Calculated properties

| Formula | Case | Method | Remark | log10(rate on TiC(100) / rate on SiO2) at 150 °C |
|---|---|---|---|---|
| bare TiC(100) versus amorphous SiO2 with 4.1 OH per nm² | initial uptake of tetrakis(ethylmethylamido)hafnium with no inhibitor, precursor at 10 Pa | transition-state theory on r2SCAN+rVV10 (no better than guessing on published processes) | this method missed its lab check on sticking probabilities; first steps on ideal surfaces, not a film's selectivity; one patch of a glass that a learned potential made; the slab has a lower form; this approach missed its lab check on selectivity; uptake on SiO2 may be too high; uptake on TiC(100) may be too high | 0.0 |